Simulation summary

We ran PBE0-D3(BJ)//ωB97X-D3(BJ) on gaseous MnBr(CO)4 (name: bromotetracarbonylmanganese) (remark: not checked against measurements) and found that its adiabatic ionization energy is 7.90 eV, its vertical electron affinity is 2.14 eV, its adiabatic electron affinity is 2.49 eV and its anion vertical detachment energy is 2.73 eV.